{"formula": "Hg2AgF3", "sg": "P-3m1", "xc": "DFT (PBEsol)", "volume [Å³ per atom]": 15}